Simulation summary

[transition-state theory with Eckart tunneling on PBE0-D3(BJ)//ωB97X-D3(BJ)] gas-phase ligand exchange Ti(N(CH3)2)3Cp + AlCl3 → Ti(N(CH3)2)3Cl + AlCpCl2 (remark: not checked against measurements; a lower saddle may exist; a far lower saddle may exist; the pair may be trapped as a complex; another path may be far faster): log10(k_∞/cm³ molecule⁻¹ s⁻¹) at 100 °C = -14.7, log10(k_∞/cm³ molecule⁻¹ s⁻¹) at 200 °C = -15.0, log10(k_∞/cm³ molecule⁻¹ s⁻¹) at 300 °C = -15.1, log10(k_∞/cm³ molecule⁻¹ s⁻¹) at 400 °C = -15.2